DFT results

HSE run on Ga₂InTe₄(101) surface [I4̄2m, No. 121], slab thickness = 10.9 Å (remark: doubtful: it includes the strain energy of another functional's geometry) finished: surface energy per unit area = 0.22 J/m²
HSEsol run on Ag₃Pt₂Sc₃(101̄0) surface [P6̄2m, No. 189], slab thickness = 18.8 Å (remark: doubtful: it includes the strain energy of another functional's geometry) finished: surface energy per unit area = 1.91 J/m²
MACE-MPA-0 (machine-learned potential) run on AuPdSn(110) surface [I4mm, No. 107], slab thickness = 15.0 Å finished: surface energy per unit area = 0.46 J/m²
PET-OMat-S (machine-learned potential) run on RbMgSbBr6 [P312], (11-20) surface, 7.1 Å film finished: surface energy per unit area = 0.08 J/m²
HISS run on LaScCu4 [P6/mmm], (10-10) surface, 7.3 Å film (remark: doubtful: it includes the strain energy of another functional's geometry) finished: surface energy per unit area = 1.23 J/m²
r²SCAN run on Ag₃LaSb₂(101̄0) surface [P3̄m1, No. 164], slab thickness = 12.0 Å finished: surface energy per unit area = 0.81 J/m²
HSE run on GeHfO₈Si₂(010) surface [Cmm2, No. 35], slab thickness = 9.5 Å finished: surface energy per unit area = 1.13 J/m²
HSE run on RbS₄TlY₂(112̄0) surface [P6̄m2, No. 187], slab thickness = 8.0 Å finished: surface energy per unit area = 0.58 J/m²
HSE run on Pb₆STe₅(101̄0) surface [P3̄m1, No. 164], slab thickness = 7.8 Å finished: surface energy per unit area = 0.31 J/m²
MACE-MPA-0 (machine-learned potential) run on La₄SrTe₅(100) surface [I4/mmm, No. 139], slab thickness = 6.8 Å finished: surface energy per unit area = 0.63 J/m²
r2SCAN+rVV10 run on ordered Hg₀.₄Zn₀.₆S(100) surface [Imm2, No. 44], slab thickness = 7.8 Å (remark: doubtful: it includes the strain energy of another functional's geometry) finished: surface energy per unit area = 0.50 J/m²
HSE run on NiAs-type NbS(101̄0) surface, slab thickness = 11.3 Å (remark: doubtful: it includes the strain energy of another functional's geometry) finished: surface energy per unit area = 0.82 J/m²
SevenNet-l3i5 (machine-learned potential) run on GaSc₃Zn₂(110) surface [P4/mmm, No. 123], slab thickness = 7.0 Å finished: surface energy per unit area = 0.90 J/m²
PBEsol+D3 run on AlCl₄Cs(100) surface [Pnma, No. 62], slab thickness = 17.5 Å (remark: doubtful: it includes the strain energy of another functional's geometry) finished: surface energy per unit area = 0.17 J/m²
r²SCAN run on GaIn₂N₄Sc(010) surface [Cm, No. 8], slab thickness = 8.0 Å finished: surface energy per unit area = 2.05 J/m²
r²SCAN run on Au₃Ca₂Sr(110) surface [P4/mmm, No. 123], slab thickness = 7.7 Å finished: surface energy per unit area = 0.67 J/m²
WC run on Se(111) surface [Pm3̄m, No. 221], slab thickness = 9.7 Å finished: surface energy per unit area = 0.34 J/m²; vs experimental value: Se (P3121): mean surface energy = 0.291 J/m² (sessile drop)
BEEF-vdW run on GeOSe₂Sr(100) surface [P2₁2₁2₁, No. 19], slab thickness = 4.6 Å (remark: doubtful: it includes the strain energy of another functional's geometry) finished: surface energy per unit area = 0.35 J/m²
HSE12s run on AgPdZr(101̄0) surface [P6₃/mmc, No. 194], slab thickness = 12.3 Å (remark: doubtful: it includes the strain energy of another functional's geometry) finished: surface energy per unit area = 1.85 J/m²
HSE run on L10 PtV(101) surface, slab thickness = 15.4 Å (remark: doubtful: it includes the strain energy of another functional's geometry) finished: surface energy per unit area = 2.61 J/m²
GGA-PBEsol run on Ni₂Si₂Zr(100) surface [P4/nmm, No. 129], slab thickness = 7.6 Å finished: surface energy per unit area = 2.16 J/m²
optPBE-vdW run on D019 Fe₃Ge(101̄1) surface [P6₃/mmc, No. 194], slab thickness = 12.0 Å (remark: doubtful: it includes the strain energy of another functional's geometry) finished: surface energy per unit area = 2.05 J/m²
optB88-vdW run on Ru₅Ta₂V(100) surface [Pbam, No. 55], slab thickness = 13.3 Å (remark: doubtful: it includes the strain energy of another functional's geometry) finished: surface energy per unit area = 3.08 J/m²
TM run on GaNbPd(110) surface [I4mm, No. 107], slab thickness = 12.3 Å (remark: doubtful: it includes the strain energy of another functional's geometry) finished: surface energy per unit area = 2.18 J/m²